Simulation summary

compound, case, functional, γ_surf [J/m^2], measured
GaP (gallium phosphide), "(110) surface, 17.3 Å film", PBEsol+D3(BJ), 1.16, "surface energy 1.5 J/m² (single crystal, (110) face, indentation bend fracture)"